With harmonic transition-state theory on rev-vdW-DF2, we obtain for CH3CH(CH3)OH* → CH3CH(CH3)O* + H* on Ru(0001) at a DMBD precoverage of 1.3 nm⁻² (1.59 nm² cell, dmbd: 2,3-dimethylbutadiene) (remark: this method missed its lab check on clean surfaces' barriers; may be too fast, as any rise to the separated fragments isn't counted) a decadic logarithm of the forward rate coefficient in s⁻¹ at 200 °C of 9.2, a decadic logarithm of the forward rate coefficient in s⁻¹ at 300 °C of 9.8 and a decadic logarithm of the forward rate coefficient in s⁻¹ at 400 °C of 10.3. Calculations on MoO2I2(a) → MoOI2(a) + O(a) on the Mo(321) surface with a preadsorbed hydrogen density of 10.8 atoms/nm² (in-plane cell area 1.11 nm²) with harmonic transition-state theory on RPBE//rev-vdW-DF2 (remark: the layer rearranges into a higher form than its reference, and a lower one may exist; it may split as it lands; may be too fast, as any rise to the separated fragments isn't counted) yield a decadic logarithm of the forward rate coefficient in s⁻¹ at 200 °C of 9.0, a decadic logarithm of the forward rate coefficient in s⁻¹ at 300 °C of 9.8 and a decadic logarithm of the forward rate coefficient in s⁻¹ at 400 °C of 10.3. Calculations on *Rh(CO) → *Rh + *CO on Rh(100) with harmonic transition-state theory on optB88-vdW//rev-vdW-DF2 (remark: the same calculation in rev-vdW-DF2 missed its lab check on barriers) yield a decadic logarithm of the forward rate coefficient in s⁻¹ at 200 °C of 11.1, a decadic logarithm of the forward rate coefficient in s⁻¹ at 300 °C of 11.5, a decadic logarithm of the forward rate coefficient in s⁻¹ at 400 °C of 11.7 and a log₁₀(k_−1/s⁻¹), reverse step, per site with θ = 1 for each reacting adsorbate, T = 300 °C of 9.8. Calculations on the reaction Ir(EtCp)(cod)* + O* → Ir(cod)* + cyclo[C(CH2CH3)(O)CHCHCHCH]* on Ir(211) (cod: 1,5-cyclooctadiene) with harmonic transition-state theory on rev-vdW-DF2 (remark: this method missed its lab check on barriers; an adsorbate's ring lies on the surface, and has nearly left its metal; the saddle is only one stage's, and another may be higher; the barrier may be far too high, as the path may not begin at the reactant's lowest pose; DFT didn't follow the whole path) yield a lg(kf/s⁻¹) at 200 °C, site-normalised, unit coverages of -8.0, a lg(kf/s⁻¹) at 300 °C, site-normalised, unit coverages of -4.4 and a lg(kf/s⁻¹) at 400 °C, site-normalised, unit coverages of -1.8.